Computed values

YScO2(O2) (space group P2/m) / DFT (r2SCAN) / ρ: 4.67 g/cm³ / E_hull (compound itself excluded from the hull): 66 meV per atom / E_coh per atom: 6.41 eV per atom